Crystal	Space group	Case	Method	Remark	Result
Sc2MnNi2	Immm	-	r²SCAN	not the ground state	heat of formation -0.40 eV/atom
Mg3 Pt2	P3̄m1	-	AM05	-	volume 18.3 Å3/atom
As2 Au1 Na5	R3̄m	-	GW (G0W0 from HSE06)	-	computed lowest direct band-gap energy E_dir 1.775 eV
F5 Sr1 Y1	Immm	-	GGA-PBEsol	-	computed lowest direct band-gap energy E_dir 6.494 eV
Sn3Pb3Se2Te4	Cm	-	r²SCAN+rVV10	-	density 7.280 g/cm³; average nearest-neighbor distance 3.084 Å; cell parameter a 23.15 Å; cell parameter along the b axis 4.458 Å; length of lattice vector c 7.719 Å; lattice angle β of the conventional cell 109.5 degrees
C2 Hf1 N2 Ta1 Ti2	C2/m	-	r²SCAN	-	heat of formation -1.39 eV/atom
S1 Se1 Zn2	I4̄2d	-	r²SCAN	-	computed band-gap energy 2.25 eV
Bi1 Cd2 O6 Sc1	R3	-	SevenNet-0 (machine-learned potential)	-	volume 13.5 Å3/atom
Cs1 O2 Rb1	C2/c	-	sX-LDA	-	computed band-gap energy 3.11 eV
IrSn	Pm-3m	-	MACE-MPA-0 (machine-learned potential)	-	heat of formation 0.12 eV/atom
Cu3 Ta1	P6₃/mmc	-	r²SCAN	-	heat of formation 0.17 eV/atom
Co2 Si2 Zr1	I4/mmm	uniaxial strain ∥ [100]: -1%	HSE12s	-	DOS near EF (about ±0.2 eV) 0.280 states/eV per atom
Ag1 Na2 P1 S4	I4̄	-	GGA-PBEsol	-	volume 21.7 Å3/atom
Cd1 Mg2 Te5 Zn2	I4̄m2	-	HSE	-	heat of formation -0.76 eV/atom
cubic perovskite CsCdF3	Pm-3m	-	HSE	-	volume 18.4 Å3/atom
Al5 Ga1 In1 P7	R3m	-	r²SCAN+rVV10	-	harmonic average of the effective mass of holes over crystal directions 0.402 m0